According to DFT-r2SCAN, ordered CaNi₂As₀.₅P₁.₅ (#115) has a small-sphere absorption in water over the 400–700 nm range of 26 μm²/μm³ and a small-sphere absorption in water over the 700–1350 nm range of 6.5 μm²/μm³.
According to DFT-r2SCAN, Sr2Pt4ZnGa3 (P-4m2) has a small-sphere absorption in water over the 400–700 nm range of 26 μm²/μm³ and a small-sphere absorption in water over the 700–1350 nm range of 5.4 μm²/μm³.
At the DFT-r2SCAN level, InPtTm (#189) shows a small-sphere absorption in water over the 400–700 nm range of 16 μm²/μm³ and a small-sphere absorption in water over the 700–1350 nm range of 7.5 μm²/μm³.
At the DFT-r2SCAN level, SrIn2Ge (P21/m) shows a small-sphere absorption in water over the 400–700 nm range of 15 μm²/μm³ and a small-sphere absorption in water over the 700–1350 nm range of 4.5 μm²/μm³.
According to DFT-r2SCAN, Ca2Cu15Zn2 (R-3m) has a small-sphere absorption in water over the 400–700 nm range of 22 μm²/μm³ and a small-sphere absorption in water over the 700–1350 nm range of 2.0 μm²/μm³.
At the DFT-r2SCAN level, CaCoNi (Imma) shows a small-sphere absorption in water over the 400–700 nm range of 21 μm²/μm³ and a small-sphere absorption in water over the 700–1350 nm range of 4.6 μm²/μm³.
According to DFT-r2SCAN, AlAgCuMg (#216) has a small-sphere absorption in water over the 400–700 nm range of 8.6 μm²/μm³ and a small-sphere absorption in water over the 700–1350 nm range of 7.1 μm²/μm³.
At the DFT-r2SCAN level, Pb₃NiEr₅ (#193) shows a small-sphere absorption in water over the 400–700 nm range of 15 μm²/μm³ and a small-sphere absorption in water over the 700–1350 nm range of 6.3 μm²/μm³.
According to DFT-r2SCAN, SnPtTa₆ (#200) has a small-sphere absorption in water over the 400–700 nm range of 12 μm²/μm³ and a small-sphere absorption in water over the 700–1350 nm range of 3.1 μm²/μm³.
According to DFT-r2SCAN, In₈AgMg₅ (#82) has a small-sphere absorption in water over the 400–700 nm range of 6.4 μm²/μm³ and a small-sphere absorption in water over the 700–1350 nm range of 1.7 μm²/μm³.
According to DFT-r2SCAN, Zn₄ZrCa₃ (#123) has a small-sphere absorption in water over the 400–700 nm range of 25 μm²/μm³ and a small-sphere absorption in water over the 700–1350 nm range of 6.6 μm²/μm³.
According to DFT-r2SCAN, Rh₇Lu₄Ge₆ (#229) has a small-sphere absorption in water over the 400–700 nm range of 13 μm²/μm³ and a small-sphere absorption in water over the 700–1350 nm range of 4.1 μm²/μm³.
At the DFT-r2SCAN level, Sn₃La₆O₂ (#139) shows a small-sphere absorption in water over the 400–700 nm range of 17 μm²/μm³ and a small-sphere absorption in water over the 700–1350 nm range of 6.7 μm²/μm³.
At the DFT-r2SCAN level, AlMgY (#194) shows a small-sphere absorption in water over the 400–700 nm range of 12 μm²/μm³ and a small-sphere absorption in water over the 700–1350 nm range of 3.8 μm²/μm³.
According to DFT-r2SCAN, InAg₃La₄ (#166) has a small-sphere absorption in water over the 400–700 nm range of 23 μm²/μm³ and a small-sphere absorption in water over the 700–1350 nm range of 6.7 μm²/μm³.
According to DFT-r2SCAN, In₃Zn₂La₂ (#63) has a small-sphere absorption in water over the 400–700 nm range of 15 μm²/μm³ and a small-sphere absorption in water over the 700–1350 nm range of 3.9 μm²/μm³.